{"compound": "clean a-HfO₂ surface", "system": "reaction [C6H5N]H* + Ru(EtCp)2 → [C6H5N]Ru(EtCp)* + EtCpH (Ru(EtCp)2 = bis(ethylcyclopentadienyl)ruthenium) at a full inhibitor layer of aniline (bound by aniline → C6H6N* + H*; 1.7 per nm²), 1.19 nm² surface unit cell, gas-phase pressure of 10 Pa", "method": "transition-state theory on rev-vdW-DF2//r2SCAN+rVV10", "remark": "not checked against measurements; one patch of a glass that a learned potential made; with estimated vibrations", "log10 of the reverse rate constant in s⁻¹ (250 °C)": 4.4, "log10 of the reaction probability per collision (250 °C)": -28.0}
{"compound": "bare W(110)", "system": "reaction WF6 → WF5* + F* at a full inhibitor layer of acetic acid (bound by AcOH → C2H3O2* + ½ H2; 7.4 per nm²), 1.48 nm² cell, gas at 10 Pa", "method": "transition-state theory on r2SCAN+rVV10", "remark": "not checked against measurements; from a constrained structure, not a true saddle; the inhibitors move aside, over an unknown barrier; the top may be a constrained point on the way into the layer; with estimated vibrations", "log10 of the reverse rate constant in s⁻¹ (400 °C)": -1.2}
{"compound": "clean TiN(100)", "system": "reaction MoCl5 → MoCl4* + Cl* at a full inhibitor layer of butanoic acid (bound by nPrCOOH → C4H7O2* + ½ H2; 5.6 per nm²), 1.78 nm² surface unit cell, gas-phase pressure of 10 Pa", "method": "transition-state theory on r2SCAN+rVV10", "remark": "not checked against measurements; a product has no bond to the surface, and might desorb; an unconfirmed saddle; each molecule is taken to wait as the bound ion; with estimated vibrations", "log10 of the reverse rate constant in s⁻¹ (400 °C)": 9.8}
{"compound": "a-MoO₃ with 4.1 OH/nm² (Mo native oxide model)", "system": "reaction O-H* + MoO2Cl2 → O-MoO2Cl* + HCl at a full inhibitor layer of pyridine (bound by pyridine → C5H4N* + H*; 2.0 per nm²), less one molecule per cell,, 1.46 nm² surface unit cell, gas-phase pressure of 10 Pa", "method": "transition-state theory on rev-vdW-DF2//r2SCAN+rVV10", "remark": "not checked against measurements; a lower path may exist; a structure isn't fully relaxed; from a constrained structure, not a true saddle; one patch of a glass that a learned potential made; the constraint may raise the top; with estimated vibrations", "log10 of the reverse rate constant in s⁻¹ (400 °C)": 4.3}
{"compound": "pristine Cu(111)", "system": "reaction Ru(C6H6)(chd) → C12H13Ru* + H* (by C-H scission; Ru(C6H6)(chd) = (benzene)(1,3-cyclohexadiene)ruthenium) at a full inhibitor layer of aniline (bound by aniline → C6H6N* + ½ H2; 5.4 per nm²), less one molecule per cell,, 1.48 nm² surface unit cell, gas-phase pressure of 10 Pa", "method": "transition-state theory on rev-vdW-DF2//r2SCAN+rVV10", "remark": "not checked against measurements; a higher saddle may lie on the way; a surface atom is drawn up, over an unknown barrier; an unconfirmed saddle; with estimated vibrations", "log10 of the reverse rate constant in s⁻¹ (250 °C)": 8.6}
{"compound": "β-Si3N4(0001) with 6.0 OH and 6.0 NH per nm², carrying the product of O-H* + Mo(PhEt)2 → O-Mo(PhEt)(PhEt·H)*", "system": "reaction Mo(PhEt)(PhEt·H)* + H2 → MoH(PhEt)(PhEt·H)* + H* (with that H on an atom that held the fragment), 1.50 nm² cell, gas at 10 Pa", "method": "transition-state theory on ωB97M-V//r2SCAN+rVV10", "remark": "not checked against measurements; a lower path may exist; a product has no bond to the surface, and might desorb; other bonds change too; the reference surface relaxed to a lower form; the slab has a lower form; the surface rearranged as it relaxed", "log10 of the reverse rate constant in s⁻¹ (250 °C)": -0.8}
{"compound": "bare Ru(10-10)", "system": "reaction C5H14NSi* → CH2* + C4H12NSi* at a full inhibitor layer of (dimethylamino)trimethylsilane (bound by SiMe3(NMe2) → SiC5H14N* + ½ H2; 2.2 per nm²), 0.92 nm² cell", "method": "transition-state theory on r2SCAN+rVV10", "remark": "this method missed its lab check on layers' densities and losses; r2SCAN+rVV10's magnetism here may be an artefact; the products may lie far above their lowest places; with estimated vibrations", "log10 of the reverse rate constant in s⁻¹ (250 °C)": 7.6}
{"compound": "(0001)-oriented 4H-SiC whose topmost Si atoms each carry one chemisorbed H", "system": "reaction Si-H* + MoF6 → Si-F* + MoHF5, 0.98 nm² surface unit cell, gas-phase pressure of 10 Pa", "method": "transition-state theory on optB88-vdW//r2SCAN+rVV10", "remark": "r2SCAN+rVV10 missed its lab check on sticking probabilities; on the hexagonally stacked one of this polytype's two terraces", "log10 of the reverse rate constant in s⁻¹ (250 °C)": -1.8, "log10 of the reaction probability per collision (250 °C)": -15.0}
{"compound": "pristine C54-TiSi₂(001)", "system": "reaction C5H13O2Si* → C3H7* + C2H6O2Si* at a full inhibitor layer of trimethoxy(propyl)silane (bound by Si(nPr)(OMe)3 → SiC5H13O2* + CH3O*; 1.3 per nm²), simulation cell cross-section 1.57 nm²", "method": "transition-state theory on r2SCAN+rVV10", "remark": "this method missed its lab check on layers' densities and losses; other bonds change too; the products may lie far above their lowest places; the slab has a lower form; with estimated vibrations", "log10 of the reverse rate constant in s⁻¹ (250 °C)": 3.9}
{"compound": "unpassivated (111)-oriented CoSi₂ with a terminal Si-Co-Si trilayer", "system": "reaction [C6H6N]* + Ru(tmm)(CO)3 → [C6H6N]Ru(tmm)(CO)2* + CO (Ru(tmm)(CO)3 = tricarbonyl(trimethylenemethane)ruthenium) at a full inhibitor layer of aniline (bound by aniline → C6H6N* + H*; 3.6 per nm²), less one molecule per cell,, 1.10 nm² surface unit cell, gas-phase pressure of 10 Pa", "method": "transition-state theory on r2SCAN+rVV10", "remark": "not checked against measurements; a lower path may exist; from a constrained structure, not a true saddle; with estimated vibrations", "log10 of the reverse rate constant in s⁻¹ (250 °C)": -7.0, "log10 of the reaction probability per collision (250 °C)": -23.5}
{"compound": "bare Mo(110)", "system": "reaction C4H10N* + H2 → BuNH2 + H* at a full inhibitor layer of butylamine (bound by BuNH2 → C4H10N* + ½ H2; 5.9 per nm²), 1.54 nm² cell, gas at 10 Pa", "method": "transition-state theory on r2SCAN+rVV10", "remark": "this method missed its lab check on layers' densities and losses; a barrierless path may exist; a higher saddle may lie on the way", "log10 of the reverse rate constant in s⁻¹ (250 °C)": 9.0, "log10 of the reaction probability per collision (250 °C)": -5.8}
{"compound": "clean NiAl(110)", "system": "reaction [C4H9S]* + Hf(NMe2)4 → NMe2* + [C4H9S]Hf(NMe2)3 (Hf(NMe2)4 = tetrakis(dimethylamido)hafnium) at a full inhibitor layer of butanethiol (bound by BuSH → C4H9S* + ½ H2; 6.5 per nm²), 0.92 nm² surface unit cell, gas-phase pressure of 10 Pa", "method": "transition-state theory on rev-vdW-DF2//r2SCAN+rVV10", "remark": "not checked against measurements; a higher saddle may lie on the way; a surface atom is drawn up, over an unknown barrier; an inhibitor lifts off the surface, over an unknown barrier; from a constrained structure, not a true saddle; includes a rearrangement of the surface; the products lie above the transition state; the top may be a constrained point on the way into the layer; with estimated vibrations", "log10 of the reverse rate constant in s⁻¹ (250 °C)": 11.7, "log10 of the reaction probability per collision (250 °C)": -26.1}
{"compound": "pristine Pt(111)", "system": "reaction MoCl5 → MoCl4* + Cl* at a full inhibitor layer of pyridine (bound by pyridine → C5H4N* + ½ H2; 4.2 per nm²), 1.67 nm² surface unit cell, gas-phase pressure of 10 Pa", "method": "transition-state theory on r2SCAN+rVV10", "remark": "not checked against measurements; a product has no bond to the surface, and might desorb; each molecule is taken to wait as the bound ion; with estimated vibrations", "log10 of the reverse rate constant in s⁻¹ (400 °C)": 11.0}
{"compound": "hexagonal La₂O₃(0001) surface with a hydroxyl density of 10.0 OH/nm²", "system": "reaction Ru(tmm)(CO)3 → RuC7H6O3* (in which the surface's O-H bond parts; Ru(tmm)(CO)3 = tricarbonyl(trimethylenemethane)ruthenium) at a full inhibitor layer of aniline (bound by aniline + OH* → C6H6N* + H2O; 3.3 per nm²), less one molecule per cell,, 1.20 nm² surface unit cell, gas-phase pressure of 10 Pa", "method": "transition-state theory on ωB97M-V//r2SCAN+rVV10", "remark": "not checked against measurements; other bonds change too; the slab has a lower form; the surface has many forms, and lower ones may exist; with estimated vibrations", "log10 of the reverse rate constant in s⁻¹ (250 °C)": 5.6}
{"compound": "pristine Co(0001)", "system": "reaction C2H3O2* + H2 → AcOH + H* at a full inhibitor layer of acetic acid (bound by AcOH → C2H3O2* + ½ H2; 6.8 per nm²), 1.47 nm² surface unit cell, gas-phase pressure of 10 Pa", "method": "transition-state theory on r2SCAN+rVV10", "remark": "this method missed its lab check on layers' densities and losses", "log10 of the reverse rate constant in s⁻¹ (250 °C)": 9.9, "log10 of the reaction probability per collision (250 °C)": -4.6}
{"compound": "hydroxylated monoclinic ZrO2(-111), with 4.5 bridging OH per nm², carrying the product of O-H* + Ru(dmpd)2 → O-Ru(dmpd)* + Hdmpd", "system": "reaction Ru(dmpd)* + H2 → RuH(dmpd)* + H* (with that H on an atom that held the fragment), 1.33 nm² surface unit cell, gas-phase pressure of 10 Pa", "method": "transition-state theory on r2SCAN+rVV10", "remark": "not checked against measurements; the precursor's own reaction is doubtful", "log10 of the reverse rate constant in s⁻¹ (250 °C)": 6.0}
{"compound": "a-InGaZnO₄ with an OH site density of 6.9 sites/nm²", "system": "reaction Mo(PhEt)2 → Mo(PhEt)* + PhEt (Mo(PhEt)2 = bis(ethylbenzene)molybdenum), 1.16 nm² surface unit cell, gas-phase pressure of 10 Pa", "method": "transition-state theory on rev-vdW-DF2//r2SCAN+rVV10", "remark": "this method missed its lab check on sticking probabilities; a lower path may exist; crowded by its periodic images; one patch of a glass that a learned potential made; the slab has a lower form", "log10 of the reverse rate constant in s⁻¹ (250 °C)": 2.0, "log10 of the reaction probability per collision (250 °C)": -9.0}
{"compound": "Si₀.₅Ge₀.₅(100) with Si–Ge dimers each carrying OH on the Si and H on the Ge, the OH alternating sides along the row", "system": "reaction OH* + aniline → NHPh* + H2O, 1.22 nm² surface unit cell, gas-phase pressure of 10 Pa", "method": "transition-state theory on HSE06-D3(BJ)//r2SCAN+rVV10", "remark": "r2SCAN+rVV10 missed its lab check on sticking probabilities; a higher saddle may lie on the way; one random arrangement of the alloy", "log10 of the reverse rate constant in s⁻¹ (250 °C)": -0.8}
{"compound": "a-Al₂O₃ surface covered with fluorine at 7.2 atoms/nm²", "system": "reaction F* + HfCl4 → Cl* + HfFCl3 at a full inhibitor layer of aniline (bound by aniline → aniline*; 0.9 per nm²), 1.11 nm² surface unit cell, gas-phase pressure of 10 Pa", "method": "transition-state theory on HSE06-D3(BJ)//r2SCAN+rVV10", "remark": "not checked against measurements; in the adsorbed product the ligand only bridges to the surface; one patch of a glass that a learned potential made; the slab has a lower form; with estimated vibrations", "log10 of the reverse rate constant in s⁻¹ (250 °C)": 10.0, "Arrhenius activation energy of desorption of the gaseous product (250 °C) [eV]": 1.31, "log10 of the rate constant of desorption of the gaseous product in s⁻¹ (250 °C)": 5.1}
{"compound": "hydroxylated wurtzite ZnO(0001), with 5.6 bridging OH per nm²", "system": "reaction [C6H6N]* + MoCl5 → Cl* + [C6H6N]MoCl4 at a full inhibitor layer of aniline (bound by aniline + OH* → C6H6N* + H2O; 4.9 per nm²), less one molecule per cell,, 1.44 nm² cell, gas at 10 Pa", "method": "transition-state theory on HSE06-D3(BJ)//r2SCAN+rVV10", "remark": "not checked against measurements; from a constrained structure, not a true saddle; in the adsorbed product the ligand only bridges to the surface; its electronic state is in doubt; other bonds change too; the polar slab has an unscreened field; the reference layer relaxed to a lower form; with estimated vibrations", "log10 of the reverse rate constant in s⁻¹ (400 °C)": -3.8}
{"compound": "AlN(0001), with NH2 on three in four of the top Al atoms and NH3 on the rest, carrying the product of N-H* + MoOCl4 → N-MoOCl3* + HCl", "system": "reaction MoOCl3* + H2 → MoHOCl2* + HCl, 1.00 nm² cell, gas at 10 Pa", "method": "transition-state theory on rev-vdW-DF2//r2SCAN+rVV10", "remark": "not checked against measurements; the polar slab has an unscreened field; the precursor's own reaction is doubtful", "log10 of the reverse rate constant in s⁻¹ (250 °C)": 8.9, "Arrhenius activation energy of desorption of the gaseous product (250 °C) [eV]": 0.36, "log10 of the rate constant of desorption of the gaseous product in s⁻¹ (250 °C)": 11.6, "log10 of the reaction probability per collision (250 °C)": -10.7}
{"compound": "OH-covered wurtzite CoO(0001) (5.7 bridging OH/nm²) as a model for the native oxide on Co", "system": "reaction C2H5O* + H2O → EtOH + OH* at a full inhibitor layer of ethanol (bound by EtOH + OH* → C2H5O* + H2O; 5.7 per nm²), 1.40 nm² surface unit cell, gas-phase pressure of 10 Pa", "method": "transition-state theory on rev-vdW-DF2//r2SCAN+rVV10", "remark": "r2SCAN+rVV10 missed its lab check on layers' densities and losses; the reference surface relaxed to a lower form; this method nearly closes the oxide's gap", "log10 of the reverse rate constant in s⁻¹ (250 °C)": 10.5, "Arrhenius activation energy of desorption of the gaseous product (250 °C) [eV]": 0.52, "log10 of the rate constant of desorption of the gaseous product in s⁻¹ (250 °C)": 12.5, "log10 of the reaction probability per collision (250 °C)": -3.3}
{"compound": "amorphous WO₃ surface bearing 4.1 OH groups per square nanometer, a model of the native oxide on W metal", "system": "reaction C5H13O3Si* + H2 → C5H14O3Si + H* at a full inhibitor layer of trimethoxy(propyl)silane (bound by Si(nPr)(OMe)3 + H* → SiC5H13O2* + CH4O; 2.0 per nm²), 1.46 nm² surface unit cell, gas-phase pressure of 10 Pa", "method": "transition-state theory on HSE06-D3(BJ)//r2SCAN+rVV10", "remark": "r2SCAN+rVV10 missed its lab check on layers' densities and losses; one patch of a glass that a learned potential made; the reference surface relaxed to a lower form", "log10 of the reverse rate constant in s⁻¹ (250 °C)": 6.8, "log10 of the rate constant of desorption of the gaseous product in s⁻¹ (250 °C)": 12.6, "log10 of the reaction probability per collision (250 °C)": -22.5}
{"compound": "(3 OH + 1 H₂O) per 4 top Ga atoms on GaN(0001)", "system": "reaction O-H* + MoF6 → O-MoF5* + HF, 1.05 nm² surface unit cell, gas-phase pressure of 10 Pa", "method": "transition-state theory on ωB97M-V//r2SCAN+rVV10", "remark": "r2SCAN+rVV10 missed its lab check on sticking probabilities; a higher saddle may lie on the way; the polar slab has an unscreened field; the slab has a lower form", "log10 of the reverse rate constant in s⁻¹ (250 °C)": 10.3, "log10 of the reaction probability per collision (250 °C)": 0.0}